## diffusion of tungsten along the Σ3 (111)[1-10] symmetrical tilt grain boundary in face-centered cubic iridium
r²SCAN results
remark: this method missed its lab check
migration energy of the W–vacancy pair on Ir sites along [1-10]: 2.95 eV
migration energy of the W–vacancy pair on Ir sites along [11-2]: 2.95 eV